orthorhombic Al$_3$Ni$_5$ (Cmmm), (100)-plane biaxial strain: -1% by r²SCAN+rVV10 => N(E) within ~0.2 eV of E$_F$ 0.436 states/eV per atom, E$_{strain}$ 1.399 meV/atom, average of the two in-plane principal stresses (tension taken as positive) -2.111 GPa
monoclinic TiLa$_2$MgO$_6$ (C2/m) by HSE06+BSE (remark: doubtful) => binding energy E$_{bind}$ of the lowest momentum-direct exciton 0.759 eV, E$_X$ (lowest bright state) 4.461 eV, index of refraction n at a wavelength of 589 nm accounting for electron-hole attraction 2.279
tetragonal PbS$_2$ (I4/mcm) by PET-MAD-S 1.6 (machine-learned potential) => highest zone-center phonon frequency of the computed cell 463.8 cm-1
orthorhombic W$_3$RuO$_8$ (Immm) by HISS (remark: doubtful: the cell and its end members may not have kept one structure) => excess enthalpy over a mechanical mixture of P42/mnm RuO$_2$ and P42/mnm WO$_2$ -158.6 meV/atom